Computed values

Cu4CdZnSn2S8 in P-42m, at 300 K; r²SCAN; lattice thermal conductivity within one 100 nm grain (a) 3.3 W/(m K); lattice thermal conductivity within one 100 nm grain (b) 3.3 W/(m K); lattice thermal conductivity within one 100 nm grain (c) 2.2 W/(m K)
AlCuS4Zn2 in I-42m, no. 121; r²SCAN (remark: without LO-TO splitting); highest zone-center phonon frequency 435 cm-1
FeSn2(BO3)2 in C2/m; r²SCAN+U+rVV10 and HSE06; highest polar longitudinal frequency 1404 cm-1
As2SnZn in P-4m2, no. 115; r²SCAN + spin-orbit coupling (remark: The undoped crystal's own electrons and holes change the coefficient by 10 μV/K or more up to 10¹⁸ per cm³ at 300 K, up to 10¹⁹ at 600 K and up to 10²⁰ at 900 K, and the second set's often at heavier doping and lower temperature too. Those values, of which some even have their sign reversed, hang on the gap, and on giving electrons and holes the same relaxation time. r2SCAN usually makes a gap too narrow. HSE06 gives these bands a gap of 0.42 eV); undoped Seebeck coefficient with scattering by density of states (300 K) -150 μV/K; undoped Seebeck coefficient with scattering by density of states (600 K) -75 μV/K; undoped Seebeck coefficient with scattering by density of states (900 K) -57 μV/K
B2BaBe2O6 in Fddd, no. 70; r²SCAN; mean on site force constant (Ba) 84 N/m; mean on site force constant (Be) 269 N/m; mean on site force constant (B) 663 N/m; mean on site force constant (O) 373 N/m
CuFO2 in C2221, no. 20, at 300 K; r²SCAN+rVV10; lattice thermal conductivity (a) 17 W/(m K); lattice thermal conductivity (b) 2.9 W/(m K); lattice thermal conductivity (c) 8.4 W/(m K)
OSeTh in P4/nmm, no. 129, p-type carriers; HSE06 + spin-orbit coupling; highest power factor over relaxation time (300 K) 3.8 ×10¹⁰ W/(m K² s); highest power factor over relaxation time (600 K) 13 ×10¹⁰ W/(m K² s); highest power factor over relaxation time (900 K) 23 ×10¹⁰ W/(m K² s)
Ge2InKO6 in C2/c, no. 15; r²SCAN; highest polar longitudinal frequency 903 cm-1
As2Cs2Sn in Ibam, no. 72; r²SCAN and r²SCAN+rVV10; electronic permittivity 5.79; ionic permittivity 4.43; refractive index 2.41; birefringence 0.549; reflectance below the gap 0.170; electronic polarisability 28.8 Å³ per formula unit
La2O8Ti2Zn in P-4m2, no. 115; r²SCAN (remark: signs depend on the cell's orientation); Pockels coefficient (r13) -0.99 pm/V; Pockels coefficient (r51) -0.16 pm/V
C12H18BaN8O10 in C2, no. 5, p-type carriers; HSE06 + spin-orbit coupling; Seebeck coefficient at 300 K (doping 1e+18 per cm³) 720 μV/K; Seebeck coefficient at 300 K (doping 1e+19 per cm³) 521 μV/K; Seebeck coefficient at 300 K (doping 1e+20 per cm³) 321 μV/K; Seebeck coefficient at 300 K (doping 1e+21 per cm³) 105 μV/K
CaHf2TeO8 in Cmmm; r²SCAN; strongest infrared line 639 cm-1; strongest infrared line's intensity 1973 km/mol; total infrared intensity 11622 km/mol; highest polar longitudinal frequency 813 cm-1
AlF5K2 in P4/mmm, no. 123, p-type carriers; HSE06 + spin-orbit coupling (remark: The holes are so heavy that they may hop rather than move in bands, which the calculation assumes); highest power factor over relaxation time (300 K) 9.9 ×10¹⁰ W/(m K² s); highest power factor over relaxation time (600 K) 10 ×10¹⁰ W/(m K² s); highest power factor over relaxation time (900 K) 9.0 ×10¹⁰ W/(m K² s)
Cs2MnS2 in Ibam, no. 72; r²SCAN+rVV10; net magnetic moment 0.00 μB/atom
o'-P2O5 in Pnma; HSE; electronic permittivity 2.58; refractive index 1.61; birefringence 0.026; reflectance below the gap 0.054; electronic polarisability 6.53 Å³ per formula unit; vs experiment: refractive index = 1.545 (orthorhombic, form of density 3.0 g/cm3); P2O5 (tetragonal): size of the birefringence = 0.025
Ca2Ge2O7Zn in P-421m, no. 113; r²SCAN (remark: signs depend on the cell's orientation); second-harmonic coefficient (d14) 0.25 pm/V